formula  system  method  remark  electron affinity [eV]
WMoSe4  2D sheet  DFT-HSE06  doubtful: the k-points may have missed a band edge, or a crossing of bands  5.06